Calculated properties

crystal; symmetry; system; method; remark; highest-frequency Γ mode without LO–TO splitting [cm-1]
cubic CuAl; Pm3̄m, No. 221; -; r²SCAN; without LO-TO splitting; 264
rhombohedral Zn₂SeTe; R3m, No. 160; +1.5% biaxial strain in the (0001) plane, other dimensions held; LDA; without LO-TO splitting; 222